DFT results

According to PET-OMAD-S (machine-learned potential), hexagonal Zr2TiNb3 (P-6m2) (remark: doubtful: the cell and its end members may not have kept one structure) has an enthalpy of mixing ΔH_mix from the P-6m2 end members ZrTi2 and ZrNb2 of 0.395 meV atom⁻¹.